DFT results

| crystal | space group | system | method | remark | result |
|---|---|---|---|---|---|
| tetragonal Nb3ZnMg2 | No. 123 | - | r²SCAN | - | volume 17.9 Å^3/atom |
| LaTl2BiSe4 | P2/m | - | HSE06 | - | calculated electronic band gap 1.10 eV |
| orthorhombic La3Al3Si (010) | No. 44 | 8.8 Å thick film | r²SCAN | - | electron work function 3.38 eV |
| cubic CoNiCuAl (110) | No. 216 | 6.0 Å thick film | r²SCAN | doubtful | electron work function 4.73 eV |
| tetragonal Mg2YPt9 | No. 123 | calcium incorporated on the magnesium sublattice, 1 in every 4 substituted | TM | doubtful: it includes the strain energy of another functional's geometry | ΔE_sub 0.25 eV |
| trigonal In2AlNAs2 (11-20) | No. 156 | 7.9 Å thick film | HSE06 | - | CBM depth below vacuum 4.30 eV |
| tetragonal PdCo2Ge2 (100) | No. 127 | 10.2 Å thick film | r²SCAN | doubtful | mean nearest-neighbour distance 2.450 Å; film thickness (nucleus to nucleus) 8.995 Å; minimum atomic pair distance r_min 2.397 Å |
| In2TeS | Pmn21 | - | r²SCAN | doubtful: it relaxed to a cell whose proportions differ from the given one's by over 8% | average electron effective mass 0.43 m₀ |
| orthorhombic Fe2NiPt4In | No. 69 | - | HSE06 | - | DOS near EF (about ±0.4 eV) 0.319 states/eV per atom; electron spin polarization in an energy window around EF -32.39 %; largest local magnetic moment (spin contribution) 3.676 μB |
| YB2C | Pbam | - | MS-PBEl | - | DOS near EF (about ±0.4 eV) 0.195 states/eV per atom |
| monoclinic ordered ZnS0.6Te0.4 | No. 8 | neutral antisite tellurium on the sulfur sublattice (site 1 of 3), 30-site supercell | HISS | - | calculated max. energy gap near EF 1.603 eV; calculated occupied-unoccupied gap 1.603 eV |
| Mo2STe3 | Pmm2 | neutral S-on-Mo antisite (site 1 of 4), 24-atom cell | LDA | doubtful | net magnetic moment of the simulation cell (spin only) 0.458 μB; largest local magnetic moment (spin contribution) 0.274 μB |
| tetragonal Sr3Ti2O6 | No. 139 | nitrogen incorporated on the oxygen sublattice (next to 1 Ti), 8.33% N-doped | r²SCAN | - | DOS near EF (about ±0.4 eV) 0.307 states/eV per atom |
| rhombohedral MgY4Zn2Al | No. 166 | - | PBEsol | - | DOS near EF (about ±0.4 eV) 0.867 states/eV per atom |
| G-phase MnAl12 | - | rhenium incorporated on the manganese sublattice, 1 in every 4 substituted | HSE06 | - | DOS near EF (about ±0.4 eV) 0.222 states/eV per atom |
| rock salt TaC | No. 225 | - | LDA | - | DOS near EF (about ±0.4 eV) 0.305 states/eV per atom |
| triclinic ordered Mg0.75Zn0.25Ga | No. 2 | neutral vacancy on the zinc sublattice, 32-atom simulation cell, with respect to the elemental phases | SevenNet-l3i5 (machine-learned potential) | - | defect formation energy 0.32 eV |
| monoclinic Ti4TaRu (010) | No. 12 | 11.1 Å thick film | MACE-MPA-0 (machine-learned potential) | - | specific surface energy 1.91 J/m^2 |
| Ti3Zn2O | P4132 | Ga substituting for Zn, 1 in 8 | r²SCAN | - | DOS near EF (about ±0.4 eV) 0.785 states/eV per atom |
| trigonal TiMn2O6 (10-10) | No. 162 | 4.1 Å thick film | r²SCAN+rVV10 | not the ground state; doubtful: it includes the strain energy of another functional's geometry | specific surface energy 2.62 J/m^2 |
| monoclinic In8N5P3 | No. 6 | - | WC | - | DOS near EF (about ±0.4 eV) 0.076 states/eV per atom |
| tetragonal LaRhNP (100) | No. 129 | 5.8 Å thick film | PET-MAD-S 1.6 (machine-learned potential) | - | specific surface energy 1.52 J/m^2 |
| monoclinic Pb2Sn2TeSe3 | No. 8 | - | HSE06 | doubtful: it includes the strain energy of another functional's geometry | formation enthalpy -0.44 eV/atom |
| orthorhombic Nb5Sn (100) | No. 65 | 4.6 Å thick film | r²SCAN | - | DOS near EF (about ±0.2 eV) 0.797 states/eV per atom |
| rhombohedral Al8C3N4 | No. 166 | tin incorporated on the aluminum sublattice (next to 1 C and 3 N), 1 in every 24 substituted | HSE06 | - | DOS near EF (about ±0.4 eV) 0.038 states/eV per atom |
| trigonal Ba6NiCu | No. 163 | - | PBEsol | - | C33 27.61 GPa; C44 7.55 GPa; Poisson's ratio (Voigt–Reuss–Hill average) 0.241; longitudinal acoustic velocity (polycrystalline average) 2.356 km s⁻¹; vt (polycrystal) 1.375 km s⁻¹; Debye temperature from elastic constants 126.8 K |
| monoclinic MgCd3HgO5 | No. 8 | - | PBEsol | - | formation enthalpy -1.21 eV/atom |
| orthorhombic CuPtBiS3 | No. 19 | - | HISS | - | calculated electronic band gap 1.81 eV |
| orthorhombic TaNb3Ir5 | No. 44 | - | r²SCAN+SOC | doubtful: it includes the strain energy of another functional's geometry | formation enthalpy -0.57 eV/atom |
| η-UO3 (100) | - | 7.8 Å thick film | PBEsol | - | ionisation energy 7.39 eV |
| triclinic AlGa3P2As2 | No. 2 | - | HSE06 | - | formation enthalpy -0.34 eV/atom |
| CsCl-type RuSi | Pm-3m | - | LDA | - | DOS near EF (about ±0.4 eV) 0.151 states/eV per atom |